- Ir13Ni3 [Amm2, #38]: r2SCAN meta-GGA shear modulus 137 GPa, Young's modulus 361 GPa